Simulation summary

- InGaN2 (#26): PET-OMat-S (machine-learned potential) volume 13.8 Å³ per atom